DFT results

Crystal; Space group; System; Theory; Volume [Å³ per atom]
rhombohedral ZrTaC2; R-3m; 2 + 2 superlattice; rMS-RPBEl; 12.0